Computed values

Within r2SCAN, a substitutional chlorine impurity (Cl_O) in an amorphous oxide of In and Ga in the atomic ratio 1:1 (charge +1, as a chloride ion, with Cl bonded to Ga at 2.48 Å, In at 2.50 Å, Ga at 2.52 Å, In at 2.84 Å) (remark: a learned potential made the glass) is found to have a highest harmonic LVM wavenumber of the defect in a rigid host of 301 cm-1 and a q_Bader of that Cl of -0.65 e. rhombohedral lithium metatantalate (LiTaO3) [R3c] (LiNbO3 structure, strained along the (11-20) normal, in-plane lattice vectors fixed) was studied in RPBE (remark: not checked against measurements), where its ideal strength under uniaxial strain (first maximum of the true stress) equals 7.49 GPa and its nominal tensile strain at the stress maximum equals 10.7 %. An O atom (bonded to 3 Ga; 3.64 Å from the defect) at interstitial H (charge +1; as a hydroxyl; nearest metals Ga at 2.2 Å, Ga at 2.3 Å, Ga at 2.6 Å, Ga at 2.9 Å and Ga at 2.9 Å) in amorphous-phase Ga2O3 was studied in LAK on r²SCAN geometries (remark: such values missed their lab check; a learned potential made the glass; includes a lasting rearrangement of the glass), where its ¹⁷O quadrupole coupling constant (C_Q) equals 4.89 MHz. Within scalar-relativistic r²SCAN, an isolated neutral Ni–Nb atom pair (vs. E_cm, classical scattering on the repulsive part of V(r), lowest state found) (remark: not checked against measurements) is found to have a σ_MT(E = 100 eV) of 3.67 Å², a σ_MT(E = 300 eV) of 2.37 Å², a σ_MT(E = 1000 eV) of 1.36 Å² and a σ_MT(E = 3000 eV) of 0.730 Å². Within scalar-relativistic CCSD(T), an isolated neutral Se–In atom pair (lowest-energy state found, zero impact parameter, as a function of c.m. collision energy) (remark: not checked against measurements) is found to have an internuclear separation at closest approach for E = 1 eV of 1.875 Å, an internuclear separation at closest approach for E = 3 eV of 1.795 Å, an internuclear separation at closest approach for E = 10 eV of 1.629 Å, an internuclear separation at closest approach for E = 30 eV of 1.408 Å, an internuclear separation at closest approach for E = 100 eV of 1.136 Å and an internuclear separation at closest approach for E = 300 eV of 0.904 Å. Interstitial F in cubic ruthenium monoaluminide (RuAl) [Pm-3m] (energetically preferred site, F with 2 Al and 2 Ru neighbors, HF as the F source, H2 released) was studied in r2SCAN (remark: not checked against measurements), where its E_sol (no ZPE) equals 3.70 eV and its E_sol (with ZPE) equals 3.65 eV. CF3C2H4SH adsorbed on Cu (111), bare (supercell area of 0.88 nm²) was studied in transition-state theory on r²SCAN+rVV10, where its Arrhenius activation energy of molecular desorption at 250 °C equals 0.88 eV, its log10(A_des / s⁻¹) for molecular desorption at 250 °C equals 17.5, its base-10 logarithm of the rate constant for desorption of the intact molecule in s⁻¹ at 150 °C equals 7.0, its base-10 logarithm of the rate constant for desorption of the intact molecule in s⁻¹ at 250 °C equals 9.0, its base-10 logarithm of the rate constant for desorption of the intact molecule in s⁻¹ at 350 °C equals 10.4 and its base-10 logarithm of the rate constant for desorption of the intact molecule in s⁻¹ at 450 °C equals 11.3. An O atom (in C4H10AlO; bonded to C and Al, and to Si of the surface) of reacted AlMe2(OiPr) (split into C4H10AlO (on Co and Si) and CH3 (on Si)) on CoSi2(111) (bare, Si-Co-Si termination) (surface coverage 0.91 nm⁻²) was studied in RPBE ΔSCF on r²SCAN+rVV10 geometries (remark: its lab check passed, but had no case like this; other products may be lower), where its BE(O 1s) relative to the Fermi edge with single-line experimental calibration equals 532.37 eV. the reaction 2 Ni(tmeda)Cl2(g) + 4/3 SiH2I2(g) → Ni2Si(s) + 2 tmeda(g) + 1/3 SiCl4(g) + 4/3 I2(g) + 8/3 HCl(g) (tmeda: tetramethylethylenediamine) was studied in rev-vdW-DF2 (remark: this method missed its lab check, putting depositions too far uphill), where its ΔE_elec of reaction equals 0.22 eV, its ΔG at 200 °C with each gas at 1 bar equals -2.18 eV, its ΔG at 300 °C with each gas at 1 bar equals -2.62 eV and its ΔG at 400 °C with each gas at 1 bar equals -3.07 eV. Within r²SCAN ΔSCF, a C dopant on a N site in sinoite (disilicon dinitride oxide) (charge +1, atom: N with 3 Si at 1.72 to 1.76 Å, 2.8 Å from the defect) (remark: such values missed their lab check; less sure, as charge may have moved towards the hole) is found to have a N 1s BE shift vs. pristine crystal of 0.59 eV and a screening contribution to the N 1s binding-energy shift with respect to the pristine crystal of -0.60 eV. Ca interstitial migration in beta-trisilicon tetranitride (path: the lowest for long-range travel along one line, charge +2) was studied in r2SCAN (remark: not checked against measurements), where its activation barrier for hopping equals 0.16 eV, its migration volume (positive if pressure raises the barrier) equals 0.5 Å3, its biaxial strain sensitivity of the activation energy for migration, (001) plane, tension positive equals -25 meV/% and its change in migration barrier per unit tensile strain, uniaxial stress along [100] equals -7 meV/%. Within PBEsol, Sr-site-substituted SrTiO3 in the perovskite structure (5 Ca per 8 f.u.) (one quasi-random atomic arrangement, vanishing stress tensor, symmetry Pm, pseudo-cubic axes a, b, c from shortest to longest) (remark: not checked against measurements; the perovskite cell's tilts and polarity may come from its cation order; the cell is polar, so this may be a frozen ferroelectric's response; omits the quantum motion that keeps real SrTiO3 non-polar; includes local shifts around the defects) is found to have a point-charge polarization with formal ionic charges of 14.9 μC/cm².